formula  symmetry  case  functional  result
ordered Li₂Mg₀.₂₅Hg₀.₇₅Co  No. 111  -  GGA-PBE  lattice constant a 5.816 angstrom; c-axis lattice parameter 7.178 angstrom
tetragonal Nb₂Bi₂PbO₉  -  at 8 GPa  PBE+D3(BJ)  volume change -5.944 %
In₃Ca₂As₃  No. 99  +1% uniaxial strain along [110]  LDA  computed band gap 0.00 eV
ordered Mg₀.₅Zn₀.₅Se  No. 156  -  GW (G₀W₀@PBE)  computed band gap 2.66 eV